DFT results

With hybrid DFT (HSE06), we obtain for a neutral Pt-on-La antisite in La2Pt4ZnGa3 (space group P-4m2) (30-atom cell) a density of states within about 0.4 eV of the Fermi level of 0.467 states/eV per atom.

With LAK, we obtain for a neutral vacant Sn site (Va_Sn) in NiAlSn (space group F-43m, no. 216) (24-atom supercell) a density of states within about 0.4 eV of the Fermi level of 0.385 states/eV per atom.

With DFT (r2SCAN), we obtain for YAlSn2 (space group P4/mmm, no. 123) a density of states within about 0.4 eV of the Fermi level of 0.433 states/eV per atom.

Calculations on Sb substituting for P in BaGaP2O8 (space group P-3) (1 in 6) with DFT-PBEsol yield a density of states within about 0.4 eV of the Fermi level of 0.695 states/eV per atom.

Calculations on a neutral N interstitial (N_i) in BaAg3Sb2 (space group P-1, no. 2) (24-atom supercell) with HSEsol yield a density of states within about 0.4 eV of the Fermi level of 0.170 states/eV per atom.

With DFT (LDA), we obtain for Sc5ZrP6 (space group C2/m) (remark: doubtful) a density of states within about 0.4 eV of the Fermi level of 0.224 states/eV per atom.

Calculations on Bi substituting for Te (site 3 of 3) in Hf2Nb2S5Te3 (space group Pm) (1 in 6) with r²SCAN+D3(BJ) (remark: doubtful: the average over energy may be far from the value at the Fermi level itself, and can even change the other way) yield a density of states within about 0.4 eV of the Fermi level of 0.465 states/eV per atom.

Calculations on Mg2RhSi (space group P63/mmc, no. 194) with HSEsol (remark: doubtful) yield a density of states within about 0.4 eV of the Fermi level of 0.169 states/eV per atom.

With DFT-PBEsol, we obtain for Pb substituting for In (4-fold site) in In2Ga2N3As (space group R3m) (1 in 8) a density of states within about 0.4 eV of the Fermi level of 0.126 states/eV per atom.

With HISS, we obtain for As substituting for Ge in Ni2Ge (space group P63/mmc) (1 in 12) a density of states within about 0.4 eV of the Fermi level of 0.354 states/eV per atom.

Calculations on Y8RuCu2 (space group C2/m, no. 12) with hybrid DFT (HSE06) yield a density of states within about 0.4 eV of the Fermi level of 0.594 states/eV per atom.

Calculations on a neutral vacant Y site (Va_Y) (20-fold site) in Y3Ir7B2 (space group C2/m, no. 12) (36-atom supercell) with DFT-PBEsol yield a density of states within about 0.4 eV of the Fermi level of 0.767 states/eV per atom.

With r²SCAN+D3(BJ)-ATM+SOC, we obtain for Ga substituting for Sn (Ga_Sn) in Zr2Sn (space group P4/nmm, no. 129) (1 out of 8) a density of states within about 0.4 eV of the Fermi level of 0.788 states/eV per atom.

With hybrid DFT (HSE06), we obtain for Ti3Nb2Ru6Al (space group Pmm2, no. 25) (remark: doubtful: the average over energy may be far from the value at the Fermi level itself, and can even change the other way) a density of states within about 0.4 eV of the Fermi level of 0.247 states/eV per atom.

With DFT (r2SCAN), we obtain for Hg substituting for In (Hg_In) in Mg2InBi (space group Pmmn, no. 59) (1 out of 8) a density of states within about 0.4 eV of the Fermi level of 0.420 states/eV per atom.

With DFT-PBEsol, we obtain for Ge substituting for Si (Ge_Si) in Mg2Pd3Si (space group R-3m, no. 166) (1 out of 4) a density of states within about 0.4 eV of the Fermi level of 0.262 states/eV per atom.

With PBEsol+SOC, we obtain for RbDyO2 (space group R-3m, no. 166) a density of states within about 0.4 eV of the Fermi level of 1.144 states/eV per atom, a largest spin moment on one atom of 4.732 μB and a largest orbital moment on one atom, in size of 2.805 μB.

With DFT-PBEsol, we obtain for a neutral vacant Ir site (Va_Ir) in ScZrIrAg (space group F-43m, no. 216) (32-atom supercell) a density of states within about 0.4 eV of the Fermi level of 0.804 states/eV per atom.

Calculations on F substituting for N (next to 2 Ta, 3 Ti and 1 Zr) in ZrTi2TaN4 (space group P2/m) (1 in 16) with DFT (r2SCAN) yield a density of states within about 0.4 eV of the Fermi level of 0.381 states/eV per atom.

With hybrid DFT (HSE06), we obtain for Hf4CuGa (space group P4/mcc, no. 124) a density of states within about 0.4 eV of the Fermi level of 0.842 states/eV per atom.

With hybrid DFT (HSE06), we obtain for ZnGa8Al2 (space group P4/mmm, no. 123) a density of states within about 0.4 eV of the Fermi level of 0.332 states/eV per atom.

Calculations on Au2Ag2SnBi (space group I4mm, no. 107) with HSE03 yield a density of states within about 0.4 eV of the Fermi level of 0.301 states/eV per atom.

Calculations on a neutral Mn-on-Co antisite (Mn_Co) in MnCo2Al3 (space group P4/mmm, no. 123) (24-atom supercell) with DFT-PBEsol yield a density of states within about 0.4 eV of the Fermi level of 0.587 states/eV per atom, a spin polarisation near the Fermi level of -33.73 %, a net spin moment of the cell of 8.341 μB and a largest spin moment on one atom of 2.045 μB.

Calculations on a neutral Hf-on-In antisite (Hf_In) (next to 4 Hf, 2 In and 6 Ti) in Hf2Ti4In3 (space group C2/m, no. 12) (27-atom supercell) with hybrid DFT (HSE06) yield a density of states within about 0.4 eV of the Fermi level of 0.611 states/eV per atom.